Benchmark for sigma-phase W2Re3

Density. Calculations give 20.03 g/cm³ with r2SCAN. Measurements give 20 g/cm³ (approximate).